Calculated properties

- hexagonal K2NiCl6 (potassium nickel chloride) [P63mc]: r²SCAN+rVV10 magnetic moment per atom 0.00 μ_B/atom
- orthorhombic GeHfTe4 [Cmc21]: GGA-PBE magnetic moment per atom 0.00 μ_B/atom
- triclinic K2MnMo2O8 (potassium manganese molybdenum oxide) [P1]: r²SCAN+U (remark: the magnetic order is undecided) magnetic moment per atom 0.00 μ_B/atom
- tetragonal KCuNi2S4 (potassium copper nickel sulfide) [I-4m2]: r²SCAN magnetic moment per atom 0.00 μ_B/atom
- SrBi3O4Cl3 [I4mm]: HSE06+D3 magnetic moment per atom 0.00 μ_B/atom
- trigonal Ta4GaC3 (tantalum gallium carbide) [P3m1]: r²SCAN magnetic moment per atom 0.00 μ_B/atom
- B2 ScMg [Pm-3m]: GGA-PBE magnetic moment per atom 0.00 μ_B/atom
- tetragonal W2Mn7B6 (tungsten manganese boride) [P-421m]: r²SCAN magnetic moment per atom 0.96 μ_B/atom
- hexagonal Au6In2Ga intermetallic [P-62m]: r²SCAN magnetic moment per atom 0.00 μ_B/atom
- trigonal I8La8Sb3 [P-3m1]: r²SCAN magnetic moment per atom 0.00 μ_B/atom
- K4Na5Li3Bi4 [P-43m]: GGA-PBE magnetic moment per atom 0.00 μ_B/atom
- trigonal NSZr [P-3m1]: r²SCAN magnetic moment per atom 0.00 μ_B/atom
- rhombohedral IrVCl6 (iridium vanadium chloride) [R-3]: r²SCAN+U magnetic moment per atom 0.00 μ_B/atom
- rhombohedral La2Al2Si3 (lanthanum aluminum silicide) [R-3m]: r²SCAN magnetic moment per atom 0.00 μ_B/atom
- cubic Br6Cs2PTl [Fm-3m]: r²SCAN magnetic moment per atom 0.00 μ_B/atom
- cubic K3Mg4H12 (potassium magnesium hydride) [Im-3m]: r²SCAN magnetic moment per atom 0.00 μ_B/atom